Compound  Space group  System  Theory  Remark  Result
gas-phase reaction Pb(NMe2)2 → Pb(NMe2) + NMe2  -  -  a collision-limit estimate on CCSD(T)//PBE0-D3(BJ)  not checked against measurements  maximum possible log10 k∞ at 200 °C, k∞ in s⁻¹ -2.3; maximum possible log10 k∞ at 300 °C, k∞ in s⁻¹ 1.4; maximum possible log10 k∞ at 400 °C, k∞ in s⁻¹ 4.0
aqueous conversion of [Ga(C2H3O2)2(H2O)4]⁺ (octahedral, singlet, ligand bound by 2 carboxyl O) to [Ga(C2H3O2)2(H2O)3]⁺ (octahedral, singlet, ligand bound by 3 carboxyl O)  -  balanced by liquid water; ligand, in any protonation state: acetate  ωB97M-V/SMD//B3LYP-D4 with no outer waters  not checked against measurements  standard Gibbs energy difference (products − reactants) at 25 °C 3.2 kJ mol⁻¹
low-density amorphous InGaZnO$_{4}$ (5.24 g/cm³)  -  O atom (neighbours Ga at 1.88 Å (which has 4 O), In at 1.99 Å (4 O), Zn at 2.01 Å (4 O)), defect-free quenched configuration #3, spectral broadening 1 eV, measured ZnO peak used as the energy calibration standard  LAK with a full core hole on r2SCAN geometries  not checked against measurements; a learned potential made the glass  cross section at the 1st of 3 maxima in the O K-edge NEXAFS spectrum 0.37 Mb; peak absorption cross section at the oxygen K edge (2nd peak out of 3) 1.04 Mb; O K-edge XANES peak cross-section (peak 3 of 3) 0.46 Mb
TiCl4 adsorbed on Si0.5Ge0.5(100)-(2×1), with one H on each dimer atom  -  coverage 0.82 per nm², intact  HSE06-D3//r2SCAN+rVV10  not checked against measurements; one random arrangement of the alloy  adsorbate binding energy E$_{b}$ (more negative = stronger binding) -0.61 eV
polar orthorhombic (Pca21) Hf$_{0.25}$Zr$_{0.75}$O$_{2}$ with Ce on 3.12% of the cation sites  -  fully relaxed, one Zr$_{24}$Hf$_{7}$CeO$_{64}$ special quasirandom structure (SQS), single-domain, x_1 along the long axis and x_3 along P, with P referenced to fluorite  r2SCAN  not checked against measurements  C$_{11}$ 356 GPa; C$_{22}$ 390 GPa; C$_{33}$ 381 GPa; C$_{23}$ 128 GPa; C$_{13}$ 105 GPa; C$_{12}$ 138 GPa
bare Co(0001)  -  surface Co atom (bonded to 9 Co, and to O of the adsorbate; 0.1 Å above the adsorbate-free surface's top heavy atom; one of 2 alike) beside intact adsorbed MeCHO, coverage 1.19 per nm²  PBEsol ΔSCF on r2SCAN+rVV10 geometries  about the mean of a spin-split line  E$_{B}$(Co 2p3/2) − E$_{B}$(substrate Co 2p3/2) -0.16 eV
the reaction AlH3* → AlH2* + H* on Al/Sc-terminated Al3Sc(111)  -  -  harmonic transition-state theory on RPBE//rev-vdW-DF2  -  base-10 logarithm of the forward reaction rate constant in s⁻¹ at 200 °C 13.0; base-10 logarithm of the forward reaction rate constant in s⁻¹ at 300 °C 13.0; base-10 logarithm of the forward reaction rate constant in s⁻¹ at 400 °C 13.0; log10(k$_{rev}$/s⁻¹) at 300 °C, per site at unit coverages 9.9; log₁₀ of the surface reaction probability per collision from the gas phase at 300 °C 0.0
the gas-phase protolysis SiCl4 + CH3OH → SiCl3OCH3 + HCl  -  -  transition-state theory with Eckart tunneling on PBE0-D3(BJ)//ωB97X-D3(BJ)  the same calculation in ωB97M-V missed its lab check on rates  log10(k$_{∞}$/cm³ molecule⁻¹ s⁻¹) at 100 °C -23.1; log10(k$_{∞}$/cm³ molecule⁻¹ s⁻¹) at 200 °C -21.2; log10(k$_{∞}$/cm³ molecule⁻¹ s⁻¹) at 300 °C -19.9; log10(k$_{∞}$/cm³ molecule⁻¹ s⁻¹) at 400 °C -19.0
diamond cubic Si  Fd-3m  vacancy of Si next to a vacancy of Si, charge +1, spin 1/2, about C2h symmetry, nucleus: Si with 4 Si at 2.34 to 2.38 Å, 3.86 Å from the atom with the most spin, mean of 4 alike  DD-PBE0 on HSE06 geometries  the ground state is unsure; not the lowest state that a search found; the isotropic part lacks core polarization  ²⁹Si isotropic hf coupling (A$_{xx}$ + A$_{yy}$ + A$_{zz}$)/3 -17.0 MHz; ²⁹Si dipolar hyperfine coupling T (A∥ = a$_{iso}$ + 2T) -1.83 MHz
gas-phase dissociative ionization e⁻ + SiCpCl2 → SiCpCl⁺ + Cl + 2 e⁻  -  -  r2SCAN-D4//ωB97X-D3(BJ)  not checked against measurements  thermodynamic threshold (T = 0 K) 10.62 eV
amorphous In-Zn oxide (In:Zn = 2:1)  -  O atom (bonded to 3 In at 2.05 to 2.34 Å), defect-free, quenched sample 1  LAK on r2SCAN geometries  such values missed their lab check; a learned potential made the glass  nuclear quadrupole coupling constant C_Q of ¹⁷O -3.94 MHz
La adatom on Al/La-terminated C15 Al2La(111)  -  most stable of the surface-atom displacements tried in the original surface cell  PBEsol  not checked against measurements  effective formation energy E$_{f}$,eff at T = 300 °C, referenced to the stoichiometric bulk 0.05 eV
amorphous 2:1:1 indium-gallium-zinc oxide  -  Ga atom (neighbours O at 1.88, 1.89, 1.99 and 2.23 Å; H at 1.64 Å; nearest metal Zn at 2.93 Å; 1.64 Å from the defect) at an O vacancy holding one H (charge -1; as H on metal; the missing O was bonded to 1 In, 1 Ga and 1 Zn; nearest metals In at 2.2 Å, In at 2.6 Å, Ga at 3.3 Å, Zn at 3.6 Å and Ga at 3.8 Å)  r2SCAN  such values missed their lab check; a learned potential made the glass; it may ionize in a larger cell; metals trap two of the electrons, and in HSE06 such forms are almost never as stable as charge +1; includes a lasting rearrangement of the glass  ⁷¹Ga quadrupole coupling constant (C_Q) -25.4 MHz; asymmetry parameter of the nuclear quadrupole interaction 0.66
cubic indium oxide  -  F$_{\mathrm{i}}$ center, ground-state configuration in each charge state  HSEsol  the same atoms are lower as another defect; not checked against measurements  charge-state transition level (+/0) referenced to the VBM 0.20 eV; d(E$_{T}$ − E$_{V}$)/dp, +1/0 level -6 meV/GPa; d[E$_{C}$ − ε(+1/0)]/dP 40 meV/GPa
gas-phase reaction AlHMe2 → AlMe + CH4  -  -  r2SCAN-D4//PBE0-D3(BJ)  not checked against measurements  one-step enthalpic barrier at 298 K 287.7 kJ mol⁻¹
exchange reaction Al(CH$_{3}$)$_{3}$(g) + BH$_{3}$(g) → AlH(CH$_{3}$)$_{2}$(g) + BH$_{2}$CH$_{3}$(g)  -  -  collision theory for hard spheres 5 Å across  not checked against measurements; no saddle was found, and the real rate may be far lower; the pair may be trapped as a complex  upper limit to log₁₀ k at 100 °C (high-pressure limit, k in cm³ molecule⁻¹ s⁻¹) -9.2; upper limit to log₁₀ k at 200 °C (high-pressure limit, k in cm³ molecule⁻¹ s⁻¹) -9.1; upper limit to log₁₀ k at 300 °C (high-pressure limit, k in cm³ molecule⁻¹ s⁻¹) -9.1; upper limit to log₁₀ k at 400 °C (high-pressure limit, k in cm³ molecule⁻¹ s⁻¹) -9.1
dissociation of adsorbed SiH$_{2}$F$_{2}$ into SiHF$_{2}$* and H* on Si-terminated C54 TiSi$_{2}$(111)  -  -  rev-vdW-DF2  not checked against measurements  ΔE$_{r}$ (each adsorbed species calculated separately) -0.29 eV
TaSi$_{2}$ thermal ALD with alternating TaI$_{5}$ and SiH$_{2}$Cl$_{2}$ pulses, TaI$_{5}$ first, on Si-terminated TaSi$_{2}$(10$\bar{1}$2)  -  doses: 10 Pa for 2 s then 100 Pa for 10 s, with 5 s purges  a mean-field microkinetic model on r2SCAN+rVV10//rev-vdW-DF2 (worse than guessing on published processes)  this model missed its lab check; growth from the precursor alone may be false; etching; that may be false, as this functional puts deposition too far uphill; the amount may depend on the film's assumed reach  net areal density of Si atoms added per cycle at 300 °C -1.5 atoms/nm²; net areal density of Ta atoms added per cycle at 300 °C -0.73 atoms/nm²; net areal density of Si atoms added per cycle at 400 °C -9.9 atoms/nm²; net areal density of Ta atoms added per cycle at 400 °C -5.0 atoms/nm²
amorphous 1:4:1 indium-gallium-zinc oxide  -  Ga atom (bonded to 5 O at 1.89 to 2.01 Å), non-defective cell, melt-quench realization 2  r2SCAN with semicore states  such values missed their lab check; a learned potential made the glass  ⁷¹Ga quadrupole coupling constant (C_Q) -20.1 MHz
S at the coincidence-site interface formed by joining Cu(111) to Ru(0001)  -  solute replaces Cu, solute–interface distance 3.2 Å, concentration 1 atom per 0.72 nm², surface meshes matched 13:12, azimuthal rotation 16.1°, epitaxial strains in Ru of -2.7% and -2.7%  r2SCAN  not checked against measurements; an idealized interface, with no sites tried inside the Ru  segregation energy relative to a substitutional site in bulk Cu (negative = favorable segregation) -0.07 eV
gas-phase dissociative electron attachment e⁻ + Ni(CO)3(SMe2) → Ni(CO)2(SMe2)⁻ + CO  -  -  B2GP-PLYP-D3(BJ)//ωB97X-D3(BJ)  not checked against measurements; the double hybrid and the other functionals disagree; spin-contaminated  thermodynamic threshold (T = 0 K) 3.16 eV
GaAs (gallium arsenide)  F$\bar{4}$3m  Fe_Ga at the ESF on the (111) plane, in the q = 0 charge state  HSE06 on r2SCAN geometries (VASP)  not checked against measurements  segregation energy at the site closest to the fault plane (negative = bound) -0.011 eV; segregation energy at the lowest-energy site near the fault (negative = bound) -0.026 eV
HI on Al-terminated θ-CuAl$_{2}$(001)  -  -  rev-vdW-DF2  some starts fell apart, so it may be short-lived  d(I–H) in the adsorbate 1.67 Å
reaction Mo(C6H6)2* → Mo(cyclo[CCHCHCHCHCH])(C6H6)* + H* on Mo(110) precovered with 9.1 NH per nm²  -  slab area 1.75 × 10⁻¹⁴ cm² per cell  optB88-vdW//rev-vdW-DF2  the same calculation in rev-vdW-DF2 missed its lab check on clean surfaces' barriers; the barrier may be too high, as the path starts above the reactants' lowest state; the layer rearranges into a higher form than its reference, and a lower one may exist  ΔE$_{a}$,app (covered − clean), with gas-phase reference states 0.84 eV